Computed values

Task: estimate the HSE06 hybrid DFT result for Mn_{Ag} in AgO2Sr (P4/mmm, no. 123) (1 out of 8).
Answer: spin polarisation near the Fermi level -2.52 %, net spin moment of the cell 3.63 μB and largest spin moment on one atom 3.355 μB

Task: estimate the r2SCAN meta-GGA result for Pt_{Pd} in Cu3Ni4Pd (P2/c, no. 13) (1 out of 4) (remark: doubtful: the average over energy may be far from the value at the Fermi level itself, and can even change the other way).
Answer: spin polarisation near the Fermi level -61.72 %

Q: What does HISS give for Al3CoRu2(101) surface (P4/mmm, no. 123) (thickness t = 8.4 Å)?
A: The spin polarisation near the Fermi level is 15.76 % and the largest spin moment on one atom is 1.664 μB.

Task: estimate the DFT (PBEsol) result for Al5Co2IrNi2(110) surface (P4mm, no. 99) (thickness t = 4.1 Å).
Answer: spin polarisation near the Fermi level -20.63 % and largest spin moment on one atom 0.518 μB

Q: What does HSE06 hybrid DFT give for Al4CoGd2Ge2(001) surface (I4/mmm, no. 139) (thickness t = 9.7 Å) (remark: doubtful)?
A: The spin polarisation near the Fermi level is 62.33 %.

Q: What does DFT (PBEsol) give for Mg4MnNi7 (Cmm2, no. 35) (closely spaced impurity pair) (remark: doubtful)?
A: The spin polarisation near the Fermi level is 0.61 % and the net spin moment of the cell is 5.908 μB.

Task: estimate the r2SCAN meta-GGA result for AuCo3Sn2(10-10) surface (P-3m1, no. 164) (thickness t = 3.7 Å).
Answer: spin polarisation near the Fermi level -9.73 % and largest spin moment on one atom 2.135 μB

Task: estimate the r²SCAN+rVV10 result for v_{Ta} (q = 0) in Co9Ta2W (P4/mmm, no. 123) (48 atoms/cell).
Answer: spin polarisation near the Fermi level -64.47 % and largest spin moment on one atom 1.352 μB

Task: estimate the OFR2 result for Ge_{In} in InNi4U (F-43m, no. 216) (1 out of 4) (remark: doubtful).
Answer: spin polarisation near the Fermi level 37.14 % and net spin moment of the cell 3.678 μB

Q: What does r2SCAN meta-GGA give for Cr_{Ag} in α′-Ag3In (1 out of 24)?
A: The spin polarisation near the Fermi level is 0.72 % and the largest spin moment on one atom is 4.075 μB.

Task: estimate the DFT (PBEsol) result for Ir substituting for Co (next to 7 Si) in Ru3Co5Si8 (R3) (1 in 10).
Answer: spin polarisation near the Fermi level -7.44 % and largest spin moment on one atom 0.392 μB

Q: What does DFT (PBEsol) give for Ce_{La} (9-fold site) in Al2La3O7 (I4/mmm, no. 139) (1 out of 12)?
A: The spin polarisation near the Fermi level is 34.92 %, the net spin moment of the cell is 1.871 μB and the largest spin moment on one atom is 0.946 μB.

Task: estimate the r2SCAN meta-GGA result for H_{i} (q = 0) in AlCo5MoTa (Amm2, no. 38) (32 atoms/cell) (remark: doubtful).
Answer: spin polarisation near the Fermi level 6.34 %, net spin moment of the cell 4.912 μB and largest spin moment on one atom 1.248 μB

Task: estimate the r2SCAN meta-GGA result for Co4Fe5Ge (C2/m, no. 12).
Answer: spin polarisation near the Fermi level 6.02 % and largest spin moment on one atom 3.057 μB

Q: What does r2SCAN meta-GGA give for CrHf2N4Ti (I-4m2, no. 119)?
A: The spin polarisation near the Fermi level is 23.88 % and the largest spin moment on one atom is 2.807 μB.

Task: estimate the r2SCAN meta-GGA result for Pb_{Fe} in Co2FeSi (Fm-3m, no. 225) (1 out of 8) (remark: doubtful).
Answer: spin polarisation near the Fermi level -7.63 %

Task: estimate the DFT (PBEsol) result for NpOs2Si2(100) surface (I4/mmm, no. 139) (thickness t = 4.1 Å).
Answer: spin polarisation near the Fermi level 66.92 %

Q: What does r2SCAN meta-GGA give for Fe_{Rh} in NbNi4Rh (F-43m, no. 216) (1 out of 4)?
A: The spin polarisation near the Fermi level is -36.56 %, the net spin moment of the cell is 9.315 μB and the largest spin moment on one atom is 3.240 μB.

Q: What does r2SCAN meta-GGA give for Al2Co3Si(110) surface (P4/mmm, no. 123) (thickness t = 5.9 Å) (remark: doubtful)?
A: The spin polarisation near the Fermi level is -18.83 % and the largest spin moment on one atom is 1.210 μB.

Q: What does r2SCAN meta-GGA give for Cu substituting for Fe in FeNiSnO4 (Imma) (1 in 4)?
A: The spin polarisation near the Fermi level is -61.98 %, the net spin moment of the cell is 5.012 μB and the largest spin moment on one atom is 3.564 μB.

Q: What does DFT (PBEsol) give for Cr substituting for In (6-fold site) in Pt2In3 (P-3m1) (1 in 18)?
A: The spin polarisation near the Fermi level is 18.07 %.

Task: estimate the r2SCAN meta-GGA result for a neutral Rh vacancy (site 2 of 3) in V3Rh5 (Amm2) (32-atom cell).
Answer: spin polarisation near the Fermi level 7.59 % and largest spin moment on one atom 1.417 μB

Q: What does HSE06 hybrid DFT give for a (110)-oriented film of CoRuY2 (approximately 7 Å thick, with Pt on the outermost Co sites) (remark: doubtful)?
A: The spin polarisation near the Fermi level is 3.26 %.

Q: What does r2SCAN meta-GGA give for the (11-20) surface of V2S3 (R-3c) (8.4 Å film)?
A: The spin polarisation near the Fermi level is 99.95 % and the largest spin moment on one atom is 1.997 μB.

Task: estimate the BEEF-vdW result for Au3Mn4RhSb4 (P-43m, no. 215) (remark: doubtful).
Answer: spin polarisation near the Fermi level 38.24 %

Task: estimate the optB88-vdW result for Ge_{Al} in Heusler AlCo2Nb (Fm-3m, no. 225) (1 out of 8) (remark: doubtful: the average over energy may be far from the value at the Fermi level itself, and can even change the other way).
Answer: spin polarisation near the Fermi level -5.43 %

Task: estimate the r2SCAN meta-GGA result for Mn substituting for Co in RhCo8S8 (I4/mmm) (1 in 16) (remark: doubtful).
Answer: spin polarisation near the Fermi level 1.52 %, net spin moment of the cell 1.801 μB and largest spin moment on one atom 3.271 μB

Task: estimate the r2SCAN meta-GGA result for Ge2MnPt7(100) surface (I4/mmm, no. 139) (thickness t = 3.9 Å).
Answer: spin polarisation near the Fermi level -5.73 % and largest spin moment on one atom 4.303 μB

Task: estimate the DFT (PBEsol) result for the (100) surface of Pd2NiF8 (C2/m) (8.9 Å film) (remark: not the ground state; doubtful).
Answer: spin polarisation near the Fermi level 18.11 %

Q: What does HSE12s give for Fe_{Ti} in L12 Pd3Ti (Pm-3m, no. 221) (1 out of 8)?
A: The spin polarisation near the Fermi level is -4.04 %, the net spin moment of the cell is 4.981 μB and the largest spin moment on one atom is 4.125 μB.

Task: estimate the DFT (PBEsol) result for v_{Li} (q = 0) (site 4 of 6) in CuLi14MnO9 (P3, no. 143) (25 atoms/cell) (remark: doubtful).
Answer: spin polarisation near the Fermi level 33.14 % and net spin moment of the cell 3.023 μB

Q: What does MS-PBEl give for Ta_{Nb} in double perovskite Ba2EuNbO6 (I4/m, no. 87) (1 out of 4)?
A: The spin polarisation near the Fermi level is 99.99 %, the net spin moment of the cell is 24 μB and the largest spin moment on one atom is 5.996 μB.